Computed values

Compound  System  Functional  Remark  Infrared intensity (per cell, field normal to the surface) [km/mol]
(OH + H)/Ge(100)-(2×1) with one pair on every dimer and all pairs oriented alike along the row  band of the twist of CH2 bonded to C and N (mixed with the wag of CH2 bonded to C and N; the higher in wavenumber of 2 such; one mode per cell) at the reacting site after the step O-H* + Hf(NEtMe)4 → O-Hf(NEtMe)3* + HNEtMe, in-plane cell area of 1.3 nm²  DFT (PBEsol)  not checked against measurements; the product may have lower forms  6.8
α-cristobalite SiO2(101) with 4.9 single silanols per nm²  band of the Si-O stretch of OH bonded to Si (mixed with the motion of the slab's own bonds; the higher in wavenumber of 2 such; one mode per cell) at the reacting site after the step O-H* + Mo(NtBu)2(NMe2)2 → O-Mo(NtBu)2(NMe2)* + HNMe2, 1.6 nm² cell  DFT (PBEsol)  not checked against measurements; the product may have lower forms  41
Si(001)-2×1 with adsorbed H on all spectator sites  band of the rock of BH2 bonded to Ge and Si (one mode per cell) at the reacting site after the step BH3(g) → BH2* + H* (at the two atoms of one dimer (bare Si and bare Ge)), in-plane cell area of 2.4 nm²  DFT (PBEsol)  not checked against measurements; the product may have lower forms  0.0
β-Si3N4(0001) functionalized with NH2 at 6.0/nm² and NH at 6.0/nm²  band of the twist of NH2 bonded to two Si (mixed with the Mo-N stretch of N bonded to Mo and Si; Si-N stretch of N bonded to Mo and Si; the lower in wavenumber of 2 such; one mode per cell) at the reacting site after the step N-H* + MoF6 → N-MoF5* + HF, in-plane cell area of 1.5 nm²  DFT (PBEsol)  not checked against measurements; the product may have lower forms  210
hydroxylated (0001) surface of α-Al2O3 at a bridging OH coverage of 15.3 nm⁻²  band of the symmetric Si-Cl stretch of Cl bonded to Si (mixed with the motion of the slab's own bonds; skeletal bend at Si bonded to three Cl and O; one mode per cell) at the reacting site after the step O-H* + SiCl4 → O-SiCl3* + HCl, in-plane cell area of 1.4 nm²  r2SCAN+rVV10  not checked against measurements; the product may have lower forms; less sure, as it couples to atoms that were held  31